First-principles data

| Compound | Symmetry | Method | Result |
|---|---|---|---|
| Sr3BrCl5 | C2/m | r2SCAN+rVV10 | energy above hull (E_hull) 93 meV atom⁻¹; cohesive energy of the solid 4.31 eV/atom; crystallographic density D_x 2.84 g/cm^3 |
| Hf3V2Ga6 | Pmmn | DFT (r2SCAN) | unsigned on-site spin magnetic moment (V, w/ SOC) 1.55 μB |
| Ti2TaAlC2 | P63/mmc | DFT (r2SCAN) | bulk modulus B_0 181 GPa |
| Rb2NaRhBr6 | P-3m1 | r2SCAN+rVV10 | energy above hull (E_hull) 14 meV atom⁻¹; cohesive energy of the solid 3.14 eV/atom; crystallographic density D_x 4.12 g/cm^3 |
| ZrNiCd | Cmcm | DFT (r2SCAN) | ρ × λ (worst axis) 68.3 ×10⁻¹⁶ Ω m² |
| LaMgZn | Pmma | DFT (r2SCAN) | volume 25.4 Å^3/atom |
| Li3PrSb2 | P-3m1 | DFT (r2SCAN) | onset of interband transitions 0.89 eV; total solar absorptance of an opaque surface 59 %; T_lum (film thickness 10 nm) 36 %; hyperbolic spectral bandwidth Δ(ħω) 0.00 eV; average interband dielectric loss factor ε″ over the 800–2500 nm band 5.1 |
| SrZnGa2Ge | Imm2 | DFT (r2SCAN) | real part of the relative permittivity at 633 nm 7.2; imaginary dielectric function ε_2(633 nm) 25 |
| Zr2Fe2Ge2C | C2/m | DFT (r2SCAN) | V_zz(Ge) 7.60 ×10²¹ V/m²; EFG asymmetry parameter η at the Ge site 0.12; abs(C_Q) for Ge 36.0 MHz; highest ν_NQR(Ge) 6.00 MHz; V_zz(C) -1.41 ×10²¹ V/m²; EFG asymmetry parameter η at the C site 0.37 |
| Tl3Fe2S4 | Pnma | DFT (r2SCAN) | T_MF 1020 K; Curie–Weiss temperature -520 K; speed of the fastest magnons 42 km s⁻¹; minimum spin-wave velocity 9.2 km s⁻¹ |
| ScRu2Si2 | Pbcm | DFT (r2SCAN) | magnetization M 0.00 μB per atom |
| KLiPbSe2 | C2/m | r2SCAN+rVV10 | energy above hull (E_hull) 55 meV atom⁻¹; cohesive energy of the solid 3.27 eV/atom; crystallographic density D_x 4.74 g/cm^3; SOC-corrected formation energy -1.030 eV/atom |
| Cs3Ba2US6 | C2/m | r2SCAN+rVV10 | ratio of bulk modulus to shear modulus 1.90; longitudinal sound velocity 3.54 km s⁻¹; transverse speed of sound 1.97 km s⁻¹; mean sound velocity v_m 2.19 km s⁻¹; Debye temperature θ_D 202 K; minimum lattice thermal conductivity κ_min 0.40 W/mK |
| Ba2Zn2Bi3 | Cmcm | r2SCAN+rVV10 | volume-normalized absorption cross section of a small nanosphere in water (400–700 nm) 13 μm²/μm³; volume-normalized absorption cross section of a small nanosphere in water (700–1350 nm) 5.0 μm²/μm³ |
| Sr2MnHfSe5 | Cmc21 | r2SCAN+rVV10 | hole effective mass along [001] 1.0 m0; hole effective mass along b 2.1 m0; m*_h,a 6.5 m0 |
| ZnGa2Te4 | I-42m | r2SCAN+rVV10 | formation enthalpy -0.44 eV/atom |
| BaHf4S8 | R-3m | r2SCAN+rVV10 | mean Bader basin volume V_Bader of Ba 29.2 Å^3; mean Bader basin volume V_Bader of Hf 12.4 Å^3; mean Bader basin volume V_Bader of S 29.6 Å^3 |
| NiZn5 | Amm2 | DFT (r2SCAN) | average interband dielectric loss factor ε″ over the 800–2500 nm band 28 |
| CrW2Se4S2 | Pc | r2SCAN+rVV10 | average Bader charge of Cr 1.33 e; average Bader charge of W 1.16 e; average Bader charge of Se -0.57 e; average Bader charge of S -0.70 e |
| RaMgPH | P3m1 | DFT (r2SCAN) | V_zz(Ra) 11.6 ×10²¹ V/m²; EFG asymmetry parameter η at the Ra site 0.00; V_zz(Mg) 0.66 ×10²¹ V/m²; EFG asymmetry parameter η at the Mg site 0.00; abs(C_Q) for Mg 3.18 MHz; highest ν_NQR(Mg) 0.954 MHz |
| K2SrHgCl6 | R3 | r2SCAN+rVV10 | m*_DOS (electrons) 0.78 m0; conduction-band effective DOS at room temperature 1.7e+19 cm⁻³; energy offset of the second conduction band from the first 2.69 eV; effective mass of holes 3.2 m0; valence-band density-of-states effective mass 7.5 m0; N_v at room temperature 5.2e+20 cm⁻³ |
| Sr2CoO4 | Pmmn | r2SCAN+U | average Bader charge of Sr 1.60 e; average Bader charge of Co 1.74 e; average Bader charge of O -1.23 e |
| La5Pd | Cmmm | DFT (r2SCAN) | second-order elastic constant C11 52.6 GPa; second-order elastic constant C12 21.3 GPa; second-order elastic constant C13 14.9 GPa; second-order elastic constant C22 38.4 GPa; second-order elastic constant C23 21.1 GPa; second-order elastic constant C33 60.6 GPa |
| ScZr2Si2 | P4/mbm | DFT (r2SCAN) | spectral reflectance R(λ) at 450 nm 45 %; spectral reflectance R(λ) at 550 nm 49 %; spectral reflectance R(λ) at 633 nm 51 %; spectral reflectance R(λ) at 650 nm 51 % |